Calculated properties

the reaction CH3CH2OH* → CH3CH2O* + H* on Ru(0001) precovered with 1.3 dmpd per nm², 1.59 nm² cell, dmpd: 2,4-dimethylpentadienyl | harmonic transition-state theory on optB88-vdW//rev-vdW-DF2 (remark: the same calculation in rev-vdW-DF2 missed its lab check on clean surfaces' barriers; any barrier to entering the layer is left out) | log10(sr) at 300 °C, with sr the reactive sticking coefficient without blocking by the layer: -1.2
SiHCl3* dissociation to SiHCl2* + Cl* on the Co/Si termination of CoSi(100), Cl-precovered at 8.5 nm⁻², slab area 1.17 × 10⁻¹⁴ cm² per cell | harmonic transition-state theory on rev-vdW-DF2 (remark: this method missed its lab check on clean surfaces' barriers; the saddle has no imaginary mode on a rigid slab; the layer rearranges into a higher form than its reference, and a lower one may exist; any barrier to entering the layer is left out) | log10(sr) at 300 °C, with sr the reactive sticking coefficient without blocking by the layer: -24.9